Calculated properties

MACE-MPA-0 (machine-learned potential) predicts that Fe_Cu in tetragonal CuAlTe₂ in No. 122 (1 of 8 replaced) has an energy of substitution of 1.3 eV.
vdW-DF-cx gives Zn_Sb (5-fold site) in stibnite Sb₂S₃ (1 of 16 replaced) (remark: doubtful: it includes the strain energy of another functional's geometry) an energy of substitution of 0.5 eV.
HSE06 gives Se_P (site 2 of 3) in orthorhombic La₂Pd₃AuP₄ in No. 21 (1 of 12 replaced) (remark: doubtful: it includes the strain energy of another functional's geometry) an energy of substitution of 0.5 eV.
PBEsol predicts that Ga_Sn (site 1 of 2) in monoclinic Ca₂Sn₃O₈ in No. 12 (1 of 6 replaced) has an energy of substitution of 1.7 eV.
MACE-MPA-0+D3(BJ) (machine-learned potential) predicts that Sc_Zr in orthorhombic ZrGeSSe₃ in No. 36 (1 of 6 replaced) has an energy of substitution of 0.1 eV.
OFR2 gives Fe_Ru in orthorhombic TaRuP in No. 62 (1 of 8 replaced) (remark: doubtful: it includes the strain energy of another functional's geometry) an energy of substitution of 0.0 eV.
r2SCAN+SOC gives Si_Al (12-fold site) in tetragonal CoAl₄ in No. 139 (1 of 36 replaced) (remark: doubtful) an energy of substitution of 0.5 eV.
PET-MAD-S 1.6 (machine-learned potential) predicts that Sb_Ge (site 2 of 3) in rhombohedral SnGe₃Si₁₀ in No. 160 (1 of 9 replaced) has an energy of substitution of 0.8 eV.